Simulation summary

Crystal & Case & Theory & Remark & Infrared band strength per cell for out-of-plane polarisation [km/mol] \\
\hline
dimerized Si(100)-(2×1) slab with one Si–OH and one Si–H bond per dimer (all Si–OH on the same side of the row) & band of the Si-O stretch of OH bonded to Hf and Si (one mode per cell) at the reacting site after the step O-H* + HfCl4 → O-HfCl3* + HCl, simulation cell of 1.2 nm² & r2SCAN+rVV10 & not checked against measurements; this method's intensities are noisy on Si and Ge, and weak ones by twofold or more; the product may have lower forms & 38 \\
(101) surface of α-cristobalite SiO$_{2}$ with 4.9 Q³ silanols/nm² & band of the O-H stretch of OH bonded to Si (3 modes per cell) at the reacting site after the step Hf-O-H* + ZrCl4 → Hf-O-ZrCl3* + HCl (earlier: HfCl4 binds at O-H and loses Cl as HCl, then H2O replaces the grafted group's Cl with OH, releasing HCl (three times)), simulation cell of 1.6 nm² & GGA-PBEsol & not checked against measurements; the product may have lower forms & 22 \\